formula, symmetry, case, functional, remark, result
m-HfO2, -, "(S_O–Cu_i) defect complex, charge 0, spin 1/2, on the O site with 3 Hf at a mean 2.08 Å, about C1 symmetry, nucleus: O with 4 Hf at 2.14 to 2.28 Å, 3.01 Å from the atom with the most spin", r²SCAN on HSE06 geometries, this charge is never the stable one; in a test radical the isotropic part was over 25% off the all-electron value, isotropic hyperfine parameter a for ¹⁷O -18.1 MHz; anisotropic part b of the ¹⁷O hyperfine interaction (A∥ = a_iso + 2b) -7.25 MHz
corundum (Al2O3), -, "(Mg_Al–Y_Al) defect complex, charge +2, spin 3/2, about C1 symmetry, nucleus: O with 2 Al at 1.91 to 1.92 Å, 1 Mg at 2.00 Å, 1 Y at 2.12 Å and 1 O at 2.18 Å, 2.62 Å from the atom with the most spin", DD-PBE0 on HSE06 geometries, -, isotropic hyperfine parameter a for ¹⁷O -24.4 MHz; anisotropic part b of the ¹⁷O hyperfine interaction (A∥ = a_iso + 2b) -15.6 MHz; oxygen-17 quadrupole coupling constant (QCC) -4.56 MHz; atomic spin population (Voronoi partitioning) 0.286 electrons
monoclinic ZrO2, P21/c, "Cl on O's site next to interstitial O, charge -2, spin 1/2, on the O site with 3 Zr at a mean 2.09 Å, about C1 symmetry, nucleus: O with 4 Zr at 2.13 to 2.23 Å, 2.16 Å from the atom with the most spin", DD-PBE0 on HSE06 geometries, -, isotropic hyperfine parameter a for ¹⁷O 1.23 MHz; anisotropic part b of the ¹⁷O hyperfine interaction (A∥ = a_iso + 2b) -2.95 MHz; oxygen-17 quadrupole coupling constant (QCC) -0.92 MHz; atomic spin population (Voronoi partitioning) 0.038 electrons